{"compound": "HfCe2Sr3N6", "space_group": "C2/m", "method": "r2SCAN meta-GGA", "conduction-band density-of-states effective mass [m_0]": 1.4, "effective density of states for electrons at T = 300 K [per cm³]": 4.2e+19, "splitting between the lowest and second-lowest conduction bands [eV]": 0.12, "mh* [m_0]": 1.6, "density-of-states mass md* for holes [m_0]": 3.5, "effective DOS Nv (T = 300 K) [per cm³]": 1.6e+20}
{"compound": "Sc3Pt2Ag3", "space_group": "P-62m", "method": "r2SCAN meta-GGA", "C11 [GPa]": 163, "C12 [GPa]": 91.6, "C13 [GPa]": 83.3, "C33 [GPa]": 121, "C44 [GPa]": 45.3}
{"compound": "NaAgCO3", "space_group": "C2/c", "method": "r2SCAN meta-GGA", "number of electrons in occupied 4d states per Ag atom": 9.7, "VBM-referenced center of mass of the occupied Ag 4d partial DOS [eV]": -3.37, "number of electrons in occupied 2p states per C atom": 1.4, "VBM-referenced center of mass of the occupied C 2p partial DOS [eV]": -6.72, "number of electrons in occupied 2p states per O atom": 4.8, "VBM-referenced center of mass of the occupied O 2p partial DOS [eV]": -3.93}
{"compound": "BaAgAuGa2", "space_group": "Imm2", "method": "r2SCAN meta-GGA", "unscreened Drude ħω_p [eV]": 4.40, "lowest of the three principal unscreened plasma energies [eV]": 4.19, "first (lowest) plasmon energy [eV]": 10.94, "negative of the ratio of the real to the imaginary part of the permittivity at 633 nm": 0.56, "solar absorptance at zero transmittance [%]": 38, "visible light transmittance of a 10 nm film [%]": 27}
{"compound": "ZnNiCaBa", "space_group": "R3m", "method": "r2SCAN+rVV10", "number of electrons in occupied 5p states per Ba atom": 6.0, "occupied Ba 5p band center relative to the Fermi level [eV]": -14.24, "number of electrons in occupied 3d states per Ni atom": 9.2, "occupied Ni 3d band center relative to the Fermi level [eV]": -1.61, "number of electrons in occupied 3d states per Zn atom": 10, "occupied Zn 3d band center relative to the Fermi level [eV]": -7.45}
{"compound": "TmFe2Ge2", "space_group": "I4/mmm", "method": "r2SCAN meta-GGA", "ρλ along the worst axis [×10⁻¹⁶ Ω m²]": 20.5, "transport spin polarization Pt [%]": 65}
{"compound": "Sb3SeBr7", "space_group": "P3m1", "method": "r2SCAN+rVV10", "calculated bandgap energy [eV]": 1.93}
{"compound": "NpP4S12", "space_group": "I4_1/a", "method": "HSE06 hybrid DFT", "calculated bandgap energy [eV]": 2.24}
{"compound": "ZnIr", "space_group": "P-6m2", "method": "r2SCAN meta-GGA", "CIELAB lightness L*": 81, "a*": -6, "b* value": 1, "CIELAB chroma C*": 6}
{"compound": "CsLuAgTe3", "space_group": "Cmcm", "method": "r2SCAN+rVV10", "E_form [eV per atom]": -1.04}
{"compound": "Rb2CuMnCl5", "space_group": "Cmc21", "method": "r2SCAN+U+rVV10", "magnetic moment on the manganese atom [Bohr magnetons]": 4.45}
{"compound": "Ag2Pd7Sr3", "space_group": "R-3m", "method": "r2SCAN meta-GGA", "ρλ along the worst axis [×10⁻¹⁶ Ω m²]": 34.9}
{"compound": "ScGd3O6", "space_group": "R-3", "method": "r2SCAN meta-GGA", "valence-band hole effective mass within the ab plane [m_0]": 6.6, "hole effective mass along [001] [m_0]": 7.0}
{"compound": "Co2VGe", "space_group": "P63/mmc", "method": "r2SCAN meta-GGA", "V quadrupolar coupling constant CQ (absolute value) [MHz]": 4.59, "highest zero-field quadrupole resonance frequency of the V nuclei [MHz]": 0.977, "germanium electric field gradient (Vzz) [×10²¹ V/m²]": 11.9, "asymmetry parameter η of the Ge EFG tensor": 0.07, "Ge quadrupolar coupling constant CQ (absolute value) [MHz]": 56.6, "highest zero-field quadrupole resonance frequency of the Ge nuclei [MHz]": 9.43}
{"compound": "Na2In2RhO6", "space_group": "C2/m", "method": "r2SCAN meta-GGA", "Rh–O nearest-neighbor distance [Å]": 2.02, "In–O nearest-neighbor distance [Å]": 2.17, "Na–O nearest-neighbor distance [Å]": 2.38}
{"compound": "Al8Cu4Er", "space_group": "I4/mmm", "method": "r2SCAN meta-GGA", "volume-normalized absorption cross section of a small nanosphere in water (400–700 nm) [μm²/μm³]": 8.9, "volume-normalized absorption cross section of a small nanosphere in water (700–1350 nm) [μm²/μm³]": 3.3}